Relaxed structures from a DFT study of Mg on Si's site at the C core of the 90° Shockley partial in SiC (F-43m)

They can include metastable forms and reference structures, such as a clean host or a free molecule. Learned potentials proposed many of the starting structures, and made any amorphous part.

The defect in the dipole's cell (C288MgSi287, charge +2, net moment 2 μB), relaxed in r2SCAN:
576
Lattice="15.0888 -15.1411 0.0158 16.9147 15.1411 -0.0209 0 0 12.3218" pbc="T T T"
Si 17.453 -12.278 0.011
Si 13.828 -9.783 0.009
C 8.442 -7.875 0.016
C 13.821 -7.885 0.006
Si 15.606 -7.255 0.006
C 15.646 -5.363 0.005
C 20.933 -5.378 0.007
Si 22.707 -4.789 0.024
Si 6.603 -4.7 0.011
Si 17.434 -4.734 0.003
C 22.772 -2.896 0.03
C 27.865 -2.946 0.018
C 6.53 -2.802 0.007
C 12.191 -2.822 0.003
C 17.542 -2.843 -0.001
Si 2.881 -2.199 0.01
Si 14.033 -2.202 0.003
C 2.633 -0.308 0.024
C 14.282 -0.315 0.004
Si 0.811 0.326 0
Si 6.044 0.375 0.026
C 27.236 2.133 -0.006
C 16.272 2.211 -0.004
Si 23.525 2.799 0.028
Si 12.825 2.901 -0.002
C 18.15 4.735 -0.002
C 23.53 4.722 0.038
C 12.863 4.761 0.005
Si 25.344 5.336 0
Si 14.631 5.376 0.001
Si 19.948 5.359 0.001
C 9.341 7.241 -0.001
C 14.638 7.25 0.006
C 19.966 7.257 0.001
Si 11.107 7.848 0.019
Si 16.404 7.886 -0.001
Si 21.755 7.893 0.006
C 11.087 9.71 0.047
C 16.369 9.773 -0.003
C 21.732 9.796 -0.004
Si 12.84 10.338 0.01
Si 18.132 10.408 -0.007
C 18.039 12.3 -0.014
Si 14.483 12.9 -0.012
Si 10.931 0.505 0.112
Si 24.552 -2.35 0.173
C 25.171 -0.616 0.948
Si 8.787 0.517 1.196
C 26.648 -0.524 1.399
C 13.047 -12.938 1.545
Si 14.807 -12.294 1.549
C 14.736 -10.406 1.548
C 20.03 -10.365 1.532
Si 11.126 -9.809 1.549
Si 16.501 -9.769 1.547
C 11.129 -7.888 1.546
C 16.491 -7.883 1.545
C 21.777 -7.881 1.54
Si 12.928 -7.257 1.547
Si 18.261 -7.249 1.544
C 12.966 -5.353 1.547
C 18.295 -5.367 1.543
C 7.551 -5.296 1.548
Si 20.07 -4.751 1.546
Si 9.367 -4.67 1.512
Si 14.773 -4.732 1.546
C 20.157 -2.867 1.539
C 14.878 -2.837 1.546
C 9.407 -2.732 1.458
Si 11.327 -2.164 1.527
Si 16.698 -2.206 1.537
C 22.193 -0.383 1.486
C 16.933 -0.319 1.522
Si 18.762 0.315 1.494
Si 30.181 0.311 1.519
C 3.26 2.232 1.534
C 13.639 2.221 1.539
C 18.953 2.201 1.525
C 8.445 2.32 1.472
Si 26.268 2.72 1.545
Si 20.789 2.811 1.528
Si 4.977 2.913 1.515
Si 15.424 2.853 1.538
Si 10.201 2.952 1.53
C 15.493 4.735 1.541
C 20.841 4.715 1.54
C 26.239 4.662 1.535
C 10.218 4.794 1.54
Si 6.695 5.408 1.511
Si 11.991 5.382 1.545
Si 17.274 5.37 1.538
C 17.291 7.259 1.54
Si 13.754 7.866 1.549
Si 19.072 7.892 1.539
C 19.044 9.789 1.536
Si 15.47 10.391 1.54
Si 20.822 10.43 1.535
C 15.383 12.277 1.531
Si 17.119 12.928 1.526
C 16.906 14.82 1.52
Si 23.548 -7.294 1.552
Si 7.543 -7.232 1.558
C 23.546 -5.447 1.561
Si 25.298 -4.855 1.627
C 3.83 -2.811 1.556
Si 27.013 -2.369 1.575
Si 21.933 -2.272 1.558
Si 5.611 -2.155 1.567
C 5.337 -0.262 1.609
C 11.719 -0.296 1.586
Si 13.492 0.338 1.553
Si 3.47 0.351 1.561
C 24.378 2.105 1.628
Si 22.646 5.347 1.567
C 11.99 7.24 1.557
C 22.662 7.267 1.552
C 13.723 9.738 1.554
C 25.288 -3.007 1.734
Si 23.912 0.239 1.965
C 9.085 -0.277 2.928
Si 8.592 -2.119 3.033
C 29.306 -0.341 3.029
Si 21.333 0.27 3.017
Si 27.443 0.258 2.997
Si 7.579 2.959 3.021
C 7.579 4.803 3.047
C 15.714 -12.925 3.089
Si 17.459 -12.278 3.091
C 12.049 -10.422 3.088
C 17.394 -10.399 3.087
Si 13.831 -9.782 3.087
Si 19.146 -9.755 3.082
C 8.441 -7.884 3.094
C 13.823 -7.887 3.086
C 19.133 -7.886 3.084
Si 15.606 -7.256 3.085
Si 20.896 -7.27 3.082
Si 10.235 -7.236 3.084
C 15.646 -5.366 3.084
C 20.907 -5.414 3.086
C 10.257 -5.303 3.073
Si 22.674 -4.844 3.095
Si 12.081 -4.709 3.086
Si 17.433 -4.736 3.083
Si 6.653 -4.646 3.093
C 22.682 -3.017 3.093
C 27.873 -2.92 3.123
C 12.161 -2.805 3.094
C 17.535 -2.848 3.079
C 6.65 -2.67 3.091
Si 2.873 -2.2 3.089
Si 14.022 -2.197 3.088
Si 19.327 -2.224 3.076
C 2.637 -0.307 3.089
C 14.281 -0.31 3.103
C 19.542 -0.335 3.051
Si 0.825 0.327 3.075
Si 16.101 0.326 3.078
Si 10.866 0.359 3.101
C 11.012 2.24 3.064
C 16.277 2.211 3.075
C 21.654 2.157 3.088
C 27.246 2.158 3.065
C 5.826 2.347 3.067
Si 18.082 2.844 3.069
Si 29.032 2.82 3.061
Si 12.791 2.86 3.077
C 12.845 4.735 3.083
C 18.154 4.736 3.075
C 23.542 4.685 3.12
Si 25.351 5.325 3.082
Si 9.344 5.404 3.076
Si 14.621 5.362 3.082
Si 19.952 5.362 3.078
C 14.632 7.239 3.087
C 9.34 7.252 3.084
C 19.975 7.268 3.078
Si 11.112 7.845 3.104
Si 16.4 7.881 3.081
Si 21.768 7.911 3.084
C 11.099 9.696 3.134
C 16.366 9.768 3.079
C 21.763 9.836 3.076
Si 12.842 10.345 3.103
Si 18.129 10.406 3.074
C 18.035 12.297 3.067
Si 14.485 12.911 3.068
Si 5.99 0.508 3.187
Si 23.531 2.763 3.173
Si 24.361 -2.343 3.282
C 23.814 -0.509 3.79
Si 8.127 0.523 4.284
C 22.285 -0.5 4.415
C 13.04 -12.939 4.625
Si 14.806 -12.297 4.629
C 14.734 -10.408 4.629
C 20.031 -10.362 4.63
Si 11.148 -9.782 4.629
Si 16.5 -9.771 4.627
C 11.139 -7.873 4.623
C 16.488 -7.886 4.626
C 21.78 -7.878 4.623
Si 12.934 -7.25 4.625
Si 18.257 -7.253 4.623
Si 23.549 -7.281 4.639
Si 7.543 -7.236 4.635
C 12.971 -5.351 4.622
C 18.288 -5.375 4.624
C 23.549 -5.428 4.646
C 7.55 -5.301 4.632
Si 20.061 -4.766 4.624
Si 9.365 -4.673 4.626
Si 14.775 -4.732 4.623
C 20.134 -2.893 4.621
C 3.816 -2.824 4.624
C 14.881 -2.84 4.623
C 9.402 -2.735 4.626
Si 21.903 -2.329 4.615
Si 26.971 -2.277 4.642
Si 5.588 -2.159 4.627
Si 16.696 -2.206 4.619
C 26.741 -0.385 4.563
C 16.925 -0.319 4.616
Si 3.424 0.35 4.639
Si 13.444 0.343 4.644
Si 18.732 0.318 4.597
Si 30.165 0.31 4.581
C 3.256 2.234 4.62
C 13.63 2.221 4.62
C 18.941 2.206 4.611
C 8.436 2.323 4.559
Si 15.423 2.848 4.615
Si 20.77 2.825 4.613
Si 26.342 2.809 4.636
Si 4.977 2.918 4.623
Si 10.196 2.913 4.598
C 15.491 4.732 4.62
C 20.834 4.724 4.62
C 26.278 4.713 4.619
C 10.215 4.769 4.611
Si 22.643 5.345 4.641
Si 6.697 5.408 4.598
Si 11.986 5.373 4.626
Si 17.274 5.366 4.617
C 11.99 7.233 4.639
C 17.291 7.255 4.619
C 22.662 7.265 4.625
Si 13.754 7.862 4.629
Si 19.07 7.888 4.618
C 13.726 9.733 4.633
C 19.042 9.784 4.613
Si 15.471 10.392 4.62
Si 20.818 10.423 4.613
C 15.384 12.282 4.61
Si 17.121 12.93 4.606
C 16.903 14.823 4.589
Si 25.307 -4.826 4.687
C 25.286 -2.975 4.746
Si 11.296 -2.164 4.651
C 5.202 -0.284 4.676
C 11.573 -0.274 4.69
C 24.558 2.148 4.732
Si 24.998 0.266 4.972
C 7.825 -0.287 5.998
Si 21.488 0.269 6.034
Si 8.326 -2.153 6.106
C 19.616 -0.336 6.097
C 29.37 -0.343 6.131
Si 27.572 0.261 6.099
C 21.679 2.166 6.127
C 5.872 2.26 6.148
Si 7.583 2.945 6.11
C 7.578 4.792 6.132
Si 9.345 5.392 6.149
C 18.042 12.3 6.148
Si 14.481 12.905 6.149
C 15.711 -12.925 6.171
Si 17.455 -12.277 6.173
C 12.052 -10.415 6.171
C 17.395 -10.395 6.168
Si 13.832 -9.778 6.171
Si 19.145 -9.738 6.164
C 8.442 -7.879 6.176
C 13.822 -7.883 6.168
C 19.138 -7.869 6.164
Si 15.606 -7.254 6.167
Si 20.907 -7.251 6.163
Si 10.24 -7.244 6.165
C 15.644 -5.363 6.166
C 20.93 -5.38 6.167
C 10.272 -5.327 6.153
Si 22.704 -4.785 6.184
Si 6.602 -4.7 6.171
Si 12.09 -4.72 6.163
Si 17.432 -4.735 6.164
C 22.757 -2.899 6.184
C 27.857 -2.923 6.173
C 6.53 -2.802 6.167
C 12.19 -2.823 6.163
C 17.535 -2.845 6.16
Si 2.884 -2.199 6.172
Si 14.032 -2.202 6.164
Si 19.333 -2.22 6.151
C 2.638 -0.308 6.186
C 14.282 -0.316 6.165
Si 0.816 0.328 6.162
Si 16.091 0.324 6.152
Si 6.044 0.376 6.189
C 16.271 2.21 6.156
C 27.266 2.156 6.168
C 11.06 2.341 6.154
Si 18.076 2.845 6.151
Si 23.536 2.774 6.211
Si 29.041 2.829 6.157
Si 12.825 2.901 6.159
C 18.149 4.734 6.157
C 23.542 4.696 6.178
C 12.864 4.761 6.166
Si 25.349 5.332 6.162
Si 14.632 5.375 6.162
Si 19.946 5.36 6.159
C 9.342 7.241 6.159
C 14.64 7.248 6.167
C 19.965 7.258 6.159
Si 11.109 7.851 6.181
Si 16.404 7.885 6.16
Si 21.753 7.895 6.161
C 11.088 9.711 6.208
C 16.371 9.772 6.159
C 21.732 9.798 6.154
Si 12.837 10.35 6.169
Si 18.133 10.408 6.155
Si 24.528 -2.32 6.334
Si 10.932 0.504 6.273
C 25.064 -0.496 6.773
Si 8.787 0.517 7.357
C 26.595 -0.501 7.49
C 9.407 -2.731 7.619
C 22.149 -0.373 7.626
C 8.445 2.32 7.633
C 13.05 -12.937 7.71
Si 14.809 -12.293 7.713
C 14.737 -10.406 7.71
C 20.03 -10.365 7.694
Si 11.126 -9.806 7.713
Si 16.501 -9.768 7.709
C 11.129 -7.886 7.708
C 16.491 -7.884 7.706
C 21.777 -7.881 7.7
Si 12.928 -7.256 7.709
Si 23.548 -7.293 7.711
Si 7.543 -7.229 7.717
Si 18.26 -7.249 7.705
C 12.966 -5.352 7.709
C 18.293 -5.368 7.704
C 23.547 -5.448 7.719
C 7.551 -5.294 7.707
Si 20.067 -4.752 7.706
Si 9.367 -4.669 7.673
Si 14.773 -4.732 7.707
C 20.149 -2.868 7.698
C 3.831 -2.812 7.717
C 14.878 -2.837 7.709
Si 21.922 -2.269 7.709
Si 26.977 -2.337 7.721
Si 5.612 -2.154 7.729
Si 11.328 -2.163 7.689
Si 16.697 -2.206 7.7
C 11.72 -0.296 7.747
C 16.932 -0.319 7.687
Si 13.493 0.338 7.715
Si 18.759 0.315 7.657
Si 30.179 0.312 7.674
Si 3.471 0.351 7.724
C 3.26 2.232 7.696
C 13.64 2.221 7.7
C 18.952 2.202 7.684
Si 26.261 2.726 7.714
Si 20.786 2.816 7.684
Si 4.977 2.913 7.677
Si 15.425 2.852 7.699
Si 10.201 2.952 7.691
C 15.493 4.734 7.702
C 20.839 4.72 7.695
C 26.239 4.668 7.698
C 10.218 4.794 7.7
Si 6.695 5.408 7.672
Si 11.991 5.382 7.706
Si 17.275 5.369 7.699
Si 22.645 5.354 7.713
C 11.991 7.24 7.718
C 17.292 7.258 7.701
C 22.661 7.272 7.699
Si 13.754 7.867 7.707
Si 19.072 7.892 7.699
C 13.723 9.738 7.708
C 19.045 9.789 7.697
Si 15.47 10.391 7.698
Si 20.822 10.429 7.695
C 15.383 12.277 7.687
Si 17.118 12.928 7.686
C 16.906 14.82 7.678
Si 25.299 -4.844 7.784
C 5.337 -0.262 7.771
C 24.365 2.136 7.801
C 25.273 -3.003 7.87
Si 23.906 0.278 7.977
C 9.086 -0.277 9.089
C 12.045 -10.427 9.25
C 17.393 -10.4 9.248
Si 13.827 -9.785 9.249
Si 19.145 -9.756 9.243
C 13.822 -7.888 9.247
C 19.131 -7.888 9.244
Si 15.606 -7.257 9.246
Si 20.894 -7.273 9.242
Si 10.236 -7.232 9.246
C 15.647 -5.365 9.246
C 20.904 -5.418 9.245
C 10.258 -5.3 9.234
Si 12.082 -4.708 9.248
Si 17.433 -4.735 9.244
C 22.678 -3.03 9.246
C 17.538 -2.846 9.242
Si 19.331 -2.221 9.238
Si 8.592 -2.118 9.193
C 19.552 -0.332 9.219
C 29.298 -0.343 9.169
Si 27.39 0.242 9.158
Si 0.82 0.326 9.235
Si 16.103 0.326 9.242
Si 21.342 0.295 9.164
C 27.224 2.15 9.231
C 11.012 2.241 9.225
C 16.278 2.211 9.236
C 21.645 2.175 9.245
C 5.826 2.347 9.228
Si 18.083 2.844 9.23
Si 29.016 2.81 9.225
Si 12.791 2.861 9.238
Si 7.578 2.958 9.182
C 12.846 4.735 9.244
C 18.156 4.736 9.236
C 7.579 4.803 9.208
Si 25.344 5.338 9.243
Si 9.343 5.404 9.236
Si 14.621 5.363 9.242
Si 19.955 5.363 9.238
C 14.632 7.24 9.245
C 9.339 7.252 9.244
C 19.977 7.269 9.238
Si 16.4 7.881 9.241
Si 21.77 7.911 9.242
C 16.366 9.768 9.239
C 21.764 9.836 9.235
Si 18.128 10.405 9.235
C 18.034 12.296 9.227
Si 14.474 12.911 9.218
C 15.714 -12.926 9.252
Si 17.458 -12.28 9.253
C 8.441 -7.874 9.254
Si 22.671 -4.854 9.251
Si 6.654 -4.645 9.254
C 27.865 -2.931 9.256
C 12.162 -2.804 9.256
C 6.65 -2.669 9.252
Si 2.872 -2.201 9.25
Si 14.023 -2.196 9.25
C 2.635 -0.307 9.25
C 14.282 -0.31 9.266
Si 10.866 0.359 9.262
Si 5.991 0.507 9.35
Si 23.515 2.818 9.333
C 23.525 4.731 9.26
Si 11.11 7.846 9.263
C 11.096 9.696 9.29
Si 12.839 10.345 9.251
Si 24.372 -2.363 9.406
C 23.731 -0.569 9.702
Si 8.126 0.523 10.443
C 22.351 -0.505 10.538
C 26.833 -0.477 10.723
Si 30.146 0.302 10.736
C 8.436 2.322 10.719
C 16.895 14.822 10.748
C 13.031 -12.945 10.785
Si 14.798 -12.301 10.789
C 14.73 -10.412 10.79
C 20.03 -10.363 10.791
Si 11.142 -9.781 10.789
Si 16.497 -9.772 10.788
C 11.141 -7.869 10.784
C 16.488 -7.887 10.787
C 21.779 -7.879 10.783
Si 18.258 -7.253 10.784
Si 23.549 -7.284 10.799
Si 7.543 -7.231 10.797
Si 12.934 -7.25 10.786
C 18.29 -5.374 10.785
C 23.548 -5.431 10.806
C 7.551 -5.297 10.794
C 12.973 -5.35 10.783
Si 20.064 -4.766 10.784
Si 25.305 -4.831 10.844
Si 9.366 -4.67 10.787
Si 14.776 -4.731 10.785
C 20.146 -2.889 10.783
C 3.816 -2.825 10.785
C 14.884 -2.839 10.784
C 9.402 -2.733 10.787
Si 21.922 -2.338 10.773
Si 27 -2.294 10.792
Si 5.587 -2.159 10.788
Si 11.296 -2.163 10.812
Si 16.7 -2.205 10.781
C 5.199 -0.284 10.837
C 16.933 -0.318 10.78
Si 3.422 0.348 10.8
Si 13.443 0.344 10.805
Si 18.743 0.321 10.761
C 3.256 2.233 10.781
C 13.631 2.222 10.781
C 18.94 2.208 10.774
C 24.471 2.325 10.849
Si 15.423 2.85 10.777
Si 20.766 2.829 10.773
Si 26.281 2.812 10.784
Si 4.976 2.917 10.784
Si 10.195 2.913 10.759
C 15.492 4.733 10.781
C 20.835 4.728 10.783
C 26.278 4.727 10.778
C 10.214 4.769 10.771
Si 6.697 5.407 10.758
Si 11.986 5.373 10.786
Si 17.275 5.367 10.778
Si 22.643 5.359 10.802
C 11.989 7.233 10.799
C 17.291 7.256 10.78
C 22.661 7.274 10.788
Si 13.753 7.862 10.788
Si 19.072 7.887 10.779
C 13.724 9.732 10.789
C 19.041 9.783 10.775
Si 15.468 10.392 10.778
Si 20.818 10.421 10.775
C 15.378 12.281 10.766
Si 17.115 12.929 10.765
C 25.29 -2.968 10.899
C 11.573 -0.273 10.852
Mg 24.903 0.312 11.212
C 7.826 -0.287 12.158
Si 27.556 0.227 12.237
Si 21.522 0.277 12.213
C 15.709 -12.927 12.331
C 12.046 -10.423 12.33
C 17.394 -10.396 12.329
Si 19.144 -9.738 12.324
C 19.139 -7.868 12.325
Si 20.907 -7.251 12.324
Si 10.24 -7.243 12.325
C 10.272 -5.326 12.315
Si 12.091 -4.72 12.324
Si 8.326 -2.152 12.266
Si 19.343 -2.22 12.313
C 19.644 -0.336 12.259
C 29.373 -0.348 12.305
Si 16.092 0.325 12.312
C 21.676 2.167 12.291
C 5.872 2.26 12.309
C 11.06 2.342 12.315
Si 18.076 2.846 12.313
Si 29.021 2.816 12.31
Si 7.582 2.945 12.27
C 7.578 4.792 12.293
Si 9.344 5.391 12.311
